Calculated properties

formula	symmetry	system	functional	remark	result
gas-phase ligand exchange Pt(MeCp)(CH3)3 + GeH4 → PtH(MeCp)(CH3)2 + GeH3CH3	-	-	PW6B95-D3(BJ) on a saddle from the learned potential OrbMol-v2	not checked against measurements; DFT didn't confirm this saddle	saddle-point electronic energy on the singlet PES relative to the reactant asymptote 139.7 kJ mol⁻¹
clean CoSi₂(111) surface with Si–Co–Si trilayer termination	-	B atom (bonded to 3 H, and to Si and Co of the surface) of intact adsorbed BH3, at a coverage of 0.91/nm²	PBEsol ΔSCF on r2SCAN+rVV10 geometries	not checked against measurements	XPS chemical shift of B 1s vs. B bonded to 3 H in BH₃(g) (adsorbate-free surface work function added) -5.45 eV
intermediate minimum along the reaction coordinate for Al–N scission by HF in the water-solvated AlN model cluster Al(OH)₂(H₂O)-NH₂	-	3 further explicit waters, etchant at 1 mol/L, a path on which the metal first binds the new group; at this point: with the bond whole and a new group other than water on the metal	B3LYP-D4/C-PCM	-	Al–N_LG distance (LG: leaving group) 2.042 Å; Al–F bond distance (new bond) 1.734 Å; angle θ between the newly formed bond and the bond to the leaving group (LG) 90 °
inward diffusion of C at the Al-terminated Al3Ta(110) surface	-	1.4 C atoms/nm², from its most stable site on the surface to that up to 2.15 Å deep	r2SCAN+rVV10 + harmonic transition-state theory on rescaled rev-vdW-DF2 geometries and vibrations	not checked against measurements	base-10 logarithm of the rate constant in s⁻¹ at 200 °C 0.7; base-10 logarithm of the rate constant in s⁻¹ at 300 °C 2.8; base-10 logarithm of the rate constant in s⁻¹ at 400 °C 4.4
outward diffusion of O at the TiN(100) surface	-	oxygen at 1.4 atoms per nm², moving from its lowest energy minimum at depths of 2.15 to 4.3 Å to its lowest at depths up to 2.15 Å	r2SCAN+rVV10 on rescaled rev-vdW-DF2 geometries	not checked against measurements	overall activation energy (no ZPE) 2.15 eV
β-Si3N4(0001) with 6.0 OH and 6.0 NH per nm²	-	Ga atom (bonded to 3 C, and to O of the surface) of intact adsorbed GaEt3, coverage 0.67 per nm²	HSE06 ΔSCF on r2SCAN+rVV10 geometries	its lab check passed, but had no case like this; the surface is metastable, as it has a lower form; its calibration, in a metal, may not carry over	binding energy E_b of the gallium 2p3/2 level with respect to the vacuum level of the surface without adsorbates (calibrated to one measured line) 1121.53 eV
LaF₃(0001) surface	-	ligand transfer F* + AlCl(CH3)2 → CH3* + AlFCl(CH3), which hands CH3 to a top La atom (originally bonded to 9 F; already with 2 CH3 in place of as many F), 1.33 nm^2 surface supercell	r2SCAN+rVV10	not checked against measurements	adsorption energy before reaction (negative if bound) -1.88 eV; energy of the adsorbed products relative to the separated reactants, before desorption -1.00 eV
Co	P63/mmc	in tension along [0001], other stresses relaxed	PBEsol	-	strain energy at 1% tensile strain 1.4 meV/atom; strain energy at 2.5% tensile strain 7.9 meV/atom; strain energy at 5% tensile strain 29.7 meV/atom; strain energy at 7.5% tensile strain 62.8 meV/atom; strain energy at 10% tensile strain 104.9 meV/atom